According to BLYP, tetragonal Zn4Sc3 (I4/mmm, #139) (remark: doubtful: it includes the strain energy of another functional's geometry) has an E_form of -0.19 eV per atom.
At the PET-OMat-S (machine-learned potential) level, stannite copper cadmium tin sulfide (I-42m, #121) (uniaxial strain ε = +0.5% along [110]) shows a strain energy of 0.113 meV atom⁻¹ and a uniaxial normal stress (compression negative) of 0.338 GPa.
At the DFT (PBEsol) level, Sr3MnO (Pm-3m) shows a volume per atom of 27.2 Å^3/atom.
At the PET-OMAD-S (machine-learned potential) level, cubic AuMgSb (F-43m, #216) ((001) plane strained biaxially by -1%) shows a strain energy of 0.943 meV atom⁻¹ and a mean biaxial stress (tension positive) of -0.693 GPa.
According to DFT (PBEsol), tetragonal Al5Ni4Ti (P4/mmm, #123) (+2% (001) biaxial strain, out-of-plane dimension fixed) has a R at 589 nm of 47.92 %, a n(589 nm) of 2.554, an extinction coefficient k at 589 nm of 2.643, a n(193 nm) of 1.587 and an extinction coefficient k at 193 nm of 2.350.
According to PET-OMat-S (machine-learned potential), tetragonal NiAu7 (I4/mmm, #139) (remark: without LO-TO splitting) has a highest optical phonon frequency at Γ of 154 cm-1.
At the DFT (r2SCAN) level, tetragonal NiPt4Fe5 (P4/mmm, #123) shows a K0 of 215 GPa.
At the DFT (PBEsol) level, W4Nb5 (P-3m1) (remark: without LO-TO splitting) shows a highest optical phonon frequency at Γ of 246 cm-1.
According to hybrid DFT (HSE06), tetragonal strontium aluminum niobate (P4/mmm, #123) has an E_form of -3.10 eV per atom.
At the DFT (r2SCAN) level, monoclinic Mo2NbO8 (C2/m, #12) (remark: doubtful: it includes the strain energy of another functional's geometry) shows an E_form of -2.35 eV per atom.
At the DFT (PBEsol) level, orthorhombic Cu7Pt2 (Immm, #71) shows a ρ of 12.53 g/cc, an average nearest-neighbor distance of 2.506 angstrom, an a-axis length of 2.632 angstrom, a unit-cell parameter b of 3.570 angstrom, a c-axis lattice parameter of 23.54 angstrom and a ⟨d⟩ from the Pt site to its 11 NNs of 2.657 angstrom.
According to hybrid DFT (HSE06), tetragonal PbBeN2 (I-42d, #122) (same cell size and shape as BeGeN2) has a calculated Eg of 1.67 eV.
At the r2SCAN+D3(BJ) level, trigonal Pt3S2Se2Te2 (P3m1, #156) shows a volume per atom of 21.1 Å^3/atom.
According to PET-MAD-S 1.6+D3(BJ) (machine-learned potential), triclinic C7H6N4Te3 (P-1, #2) has a volume per atom of 14.9 Å^3/atom.
At the DFT (PBEsol) level, orthorhombic InPd2RuMg3Ge2 (Amm2, #38) shows a volume per atom of 16.6 Å^3/atom.
At the DFT (LDA) level, ScGaMgO4 (R3m) shows a me* of 0.41 m_0.